DFT results

With HSE06 on r²SCAN geometries, we obtain for an O atom (bonded to 1 In and 2 Zn; 2.67 Å from the defect) at an O vacancy (charge +2; the missing O was bonded to 1 In, 2 Ga and 1 Zn; nearest metals Zn at 2.3 Å, In at 2.6 Å, Ga at 2.8 Å, Ga at 2.9 Å and Ga at 3.1 Å) in amorphous oxide with a metal composition of In:Ga:Zn = 1:3:6 (remark: such values missed their lab check; a learned potential made the glass) an electric quadrupole coupling constant C_Q of the O-17 nucleus of 6.20 MHz.
With r²SCAN, we obtain for Hg3La (P63/mmc, #194) (r2SCAN-relaxed structure) a resistivity–mean free path product for transport along a, constant-λ approximation of 15.3 ×10⁻¹⁶ Ω m², a ρ₀λ product along c (constant mean free path approximation) of 15.5 ×10⁻¹⁶ Ω m² and a resistivity-mean free path product ρλ in the constant-λ approximation (from the orientationally averaged conductivity) of 15.4 ×10⁻¹⁶ Ω m².
Calculations on gaseous AlCl3(CO) (name: carbonyltrichloroaluminium) with ωB97M-V without VV10//ωB97X-D3(BJ) (remark: not checked against measurements) yield an α_iso (static, electronic) of 11.5 Å3.
With LAK + Landauer transport, we obtain for the symmetric Σ13(431)[-111] tilt boundary in an fcc iridium bicrystal (remark: the same calculation in r2SCAN missed its lab check) a resistance–area product (RA) of 0.681 fΩ m², a 1 − T̄ (T̄ = mean electron transmission probability) of 57.4 % and a ballistic Landauer conductance per unit area of 0.8435 ×10¹⁵ S/m².
With PBE0-D3(BJ)/SMD//B3LYP-D4, we obtain for the aqueous cleavage of the Si-O bond of Si(OH)2-O in the ring Si(OH)2O(SiH2O) (a cluster model of strained SiO2) by OH⁻ (3 further explicit waters, etchant at 1 mol/L, associative path) (remark: this method missed its lab check) a free energy of the pre-reaction complex with respect to the isolated reactants at 25 °C of -32.2 kJ mol⁻¹, a Gibbs energy change from the separated reactants to the first intermediate (adduct) at 25 °C of 8.4 kJ mol⁻¹, a relative free energy of the second transition structure (H transfer) at 25 °C, with the sum of the isolated reactants set to zero of 11.6 kJ mol⁻¹, a G(INT2, adduct) − G(separated reactants) at 25 °C of 10.2 kJ mol⁻¹, a G(INT3, adduct) − G(separated reactants) at 25 °C of -49.1 kJ mol⁻¹ and a free energy of the Si–O bond-breaking transition state TS4 relative to the isolated reactants at 25 °C of -45.7 kJ mol⁻¹.
With optB88-vdW//rev-vdW-DF2, we obtain for the ruthenium (10-15) surface with adsorbed CH3 (periodic surface cell of 1.35 square nanometres) (remark: at best metastable in rev-vdW-DF2) an average adsorption energy per adsorbate at a coverage of 11.8 nm⁻² (negative if bound) of -1.76 eV.
With scalar-relativistic CCSD(T), we obtain for an isolated neutral Co–Kr atom pair (collision: head-on, energy: CM frame, electronic state: lowest found) (remark: not checked against measurements; less sure, as one determinant describes the pair poorly) an apsis of the collision at 1 eV of 2.262 angstrom, an apsis of the collision at 3 eV of 1.876 angstrom and an apsis of the collision at 10 eV of 1.552 angstrom.
With ωB97X-D3(BJ), we obtain for the reactant complex of the gas-phase addition Mo((CH3)3CN)2(N(CH3)2)2 + H2O → Mo((CH3)3CNH)((CH3)3CN)(N(CH3)2)2(OH) (calculated as a singlet) a distance between the H and O atoms whose bond is broken in the reaction of 0.98 angstrom, a MBO of the H–O bond that breaks in the reaction of 0.95, a d(Mo–O) for the bond formed by the reaction of 3.70 angstrom, a bond order (Mayer) of the Mo–O bond formed on going from reactants to products of 0.08, a d(H–N) for the bond formed by the reaction of 3.10 angstrom and a bond order (Mayer) of the H–N bond formed on going from reactants to products of 0.00.
With transition-state theory on rev-vdW-DF2//r²SCAN+rVV10, we obtain for the reaction [C2H3O2]* + HfCl4 → Cl* + [C2H3O2]HfCl3* at a full inhibitor layer of acetic acid (bound by AcOH → C2H3O2* + ½ H2; 6.8 per nm²) on bare Co(0001) (1.47 nm² cell, gas at 10 Pa) (remark: not checked against measurements; from a constrained structure, not a true saddle; the product can fall back, so it assumes a further step that takes 1 s; the top may be a constrained point on the way into the layer; with estimated vibrations) a log10 of the net rate per site in s⁻¹ at 150 °C, ignoring competing reactions of -0.6, a log10 of the net rate per site in s⁻¹ at 250 °C, ignoring competing reactions of -2.8 and a log10 of the net rate per site in s⁻¹ at 350 °C, ignoring competing reactions of -4.4.
Calculations on TlNa (Cmcm, #63) (r2SCAN-relaxed structure, c < b < a) with GGA-PBEsol yield a Fermi velocity averaged over the Fermi surface of 8.03 ×10⁵ m/s.
Calculations on the reaction 2 Ir(CH2CHCH2)(CO)3(g) + 11 AlH3(N(CH3)3)(g) → Ir2Al9(s) + 2 AlH2(CH2CHCH2)(g) + 11 N(CH3)3(g) + 6 CO(g) + 29/2 H2(g) with rev-vdW-DF2 (remark: this method missed its lab check, putting depositions too far uphill) yield a reaction energy (electronic) of -0.21 eV, a reaction free energy at 200 °C with each gas at 1 bar of -13.54 eV, a reaction free energy at 300 °C with each gas at 1 bar of -16.09 eV and a reaction free energy at 400 °C with each gas at 1 bar of -18.65 eV.
With ωB97M-V with measured sublimation enthalpies, we obtain for the reaction Rh(acac)3(g) + 1/2 (CH3)3CNH2(g) → Rh(s) + 3 Hacac(g) + 1/2 CH3CCH(g) + 1/2 HCN(g) (Hacac: acetylacetone (enol), acac: acetylacetonate) (remark: this method missed its lab check) a ΔH_rxn(298 K) of 1.22 eV.
Calculations on an O atom (bonded to 1 Ga and 2 Zn; 3.67 Å from the defect) at an O vacancy (charge 0; the missing O was bonded to 2 In and 2 Zn; nearest metals Zn at 1.7 Å, Zn at 1.8 Å, In at 2.4 Å, In at 2.7 Å and Zn at 2.7 Å) in amorphous oxide with a metal composition of In:Ga:Zn = 5:1:3 with r²SCAN (remark: such values missed their lab check; a learned potential made the glass) yield an electric quadrupole coupling constant C_Q of the O-17 nucleus of 4.36 MHz and a quadrupole asymmetry parameter η of 0.83.
With RPBE//rev-vdW-DF2, we obtain for CH2NCH(a) → CH2(a) + HCN(a), HfN(100), Hf/N termination (remark: the program warned about an electronic state) an intrinsic activation energy of the surface step, from the adsorbed reactant of 0.82 eV.
Calculations on S substituted for Al at the (211) twin boundary of θ-phase CuAl2 (on an Al site at a distance of 2.1 Å from the grain boundary plane, 1 solute atom per 0.74 nm² of boundary) with r²SCAN (remark: not checked against measurements; the solute relaxes over 1 Å off that site) yield a ΔE_seg from a substitutional site in bulk CuAl2 (negative = attractive) of -0.37 eV.
Calculations on gaseous ZrCl4(thf) (name: tetrachloro(tetrahydrofuran)zirconium) with ωB97X-D3(BJ) yield a Zr partial atomic charge (Hirshfeld) of 0.56 e, a least positive Hirshfeld charge at a single Cl center of -0.21 e, a maximum Hirshfeld partial charge among the Cl atoms of -0.19 e and a Hirshfeld charge on the tetrahydrofuran ligand of 0.25 e.
Calculations on the reaction Ru(tmm)(CO)3 → Ru(tmm)(CO)2* + CO* (Ru(tmm)(CO)3 = tricarbonyl(trimethylenemethane)ruthenium) at a full inhibitor layer of aniline (bound by aniline → C6H6N* + ½ H2; 4.5 per nm²) on bare (100) face of TiN (A = 1.78 nm², P = 10 Pa) with transition-state theory on r²SCAN+rVV10 (remark: not checked against measurements; from a constrained structure, not a true saddle; its electronic state is in doubt; the inhibitors move aside, over an unknown barrier; with estimated vibrations) yield an Arrhenius activation energy for reaction from the adsorbed state (250 °C) of 4.52 eV, a log10(ν / s⁻¹) of the reaction out of the adsorbed state at 250 °C of 11.3, a log10 k_fwd (k_fwd in s⁻¹, adsorbed reactant) at 250 °C of -32.3 and a log10 of the reaction probability per surface collision at 250 °C of -46.8.
Calculations on randomly placed Si vacancies in W5Si3 (I4/mcm) (6.2 per 100 lattice sites, or 17% of the Si sites) with GGA-PBEsol yield a g(EF), electronic density of states per atom at the Fermi level of 0.55 states/(eV atom).
Calculations on the gas-phase dissociation Zr(NEtMe) → Zr + NEtMe with PBE0-D3(BJ)//ωB97X-D3(BJ) (remark: not checked against measurements; a ground state's spin is unsure; an atom's spin-orbit lowering may be too small) yield a 0 K bond dissociation energy of 3.47 eV.
Calculations on the gas-phase protolysis ScCp3 + HI → ScCp2I + CpH with transition-state theory with Eckart tunneling on ωB97M-V//ωB97X-D3(BJ) (remark: this method missed its lab check on rates) yield a log10 of the bimolecular rate constant in cm³/(molecule·s) at 100 °C (high-pressure limit) of -16.0, a log10 of the bimolecular rate constant in cm³/(molecule·s) at 200 °C (high-pressure limit) of -15.5, a log10 of the bimolecular rate constant in cm³/(molecule·s) at 300 °C (high-pressure limit) of -15.1 and a log10 of the bimolecular rate constant in cm³/(molecule·s) at 400 °C (high-pressure limit) of -14.8.
Calculations on a Zn atom (bonded to 4 O at 1.93 to 2.02 Å) in amorphous indium-zinc oxide (1:3 In:Zn) (quenched structure 3, no defects) with r²SCAN with semicore states (remark: such values missed their lab check; a learned potential made the glass; the sign means little, as η is near 1) yield a ⁶⁷Zn C_Q of 14.3 MHz.
With DD-r²SCAN, we obtain for a nearest-neighbor B(C)–O(C) pair in 3C-SiC (F-43m, #216) (minimum-energy configuration at every charge state) (remark: not checked against measurements) a defect relaxation volume in charge state +1 at EF = E_VBM of 3.7 Å3, an Ω_rel for q = +1 with EF at the conduction-band minimum of 3.4 Å3, a lowest (most negative or least positive) strain derivative of the formation energy among defect orientations, (001) biaxial tension, charge state +1, Fermi level at the valence band maximum of -84 meV/%, a (dE_f/dε_∥)_max over orientations, (001) biaxial strain, tension positive, q = +1, EF = E_VBM of -49 meV/%, a strain sensitivity of the defect formation energy under [110] uniaxial tensile stress, signed minimum over orientations (q = +1, Fermi level at VBM) of -66 meV/% and a maximum strain derivative of the defect formation energy over orientations, uniaxial tension along [110], charge state +1, Fermi level at the VBM of -17 meV/%.
Calculations on a Sb(B) center in c-BAs with r²SCAN yield a number of unpaired electrons in the +2 charge state of 0.0, a number of unpaired electrons in the +1 charge state of 1, a number of unpaired electrons in the 0 charge state of 0.0 and a Sb site-projected magnetic moment inside the PAW augmentation sphere, defect charge +1 of 0.06 Bohr magnetons.
Calculations on a Zn vacancy with added H near the interface of amorphous HfO2 on amorphous InGaZn4O7 (2.2 Å into the amorphous InGaZn4O7 from interface 1) with r²SCAN (remark: one site in one model; shallow levels aren't counted; the passivant doesn't stay bonded at the defect; the defect moves or rebonds away from this site; includes a wider rearrangement of the stack; its depth differs with its charge) yield an equilibrium trap charge state with EF at Ev of a-InGaZn4O7 of 2 e and an equilibrium charge state at EF = EC in a-InGaZn4O7 of -1 e.